Ba4Pd8SbS15 (Cm)
functional: r²SCAN
largest spin moment on one atom: 0.249 μB

orthorhombic LuFeO$_{3}$ (Pnma), (100) surface plane, 11.0 Å thin film
functional: PBEsol
remark: doubtful: the result may have an error that comes from the set-up or the analysis
largest spin moment on one atom: 2.874 μB

CsFeF$_{4}$ (P4/nmm)
functional: PBEsol
remark: not the ground state
largest spin moment on one atom: 4.175 μB

YFeF$_{6}$ (Fm$\bar{3}$m), (001) surface plane, 8.2 Å thin film
functional: HSE06
largest spin moment on one atom: 4.122 μB

MnBiNbO$_{5}$ (P1)
functional: r²SCAN+rVV10
largest spin moment on one atom: 4.291 μB

MgMn$_{2}$F$_{6}$ (R$\bar{3}$), (0001) surface plane, 5.1 Å thin film
functional: r²SCAN+rVV10
largest spin moment on one atom: 4.425 μB

CuBC$_{4}$N$_{4}$ (P$\bar{4}$3m), copper-site vanadium, substitution level 1/4
functional: PBEsol
remark: doubtful: two programs disagree under PBEsol
largest spin moment on one atom: 2.006 μB

rutile MoO$_{2}$
functional: r²SCAN
remark: doubtful: differences from other cells or methods may come from unequal k-meshes, smearings or other settings
largest spin moment on one atom: 1.365 μB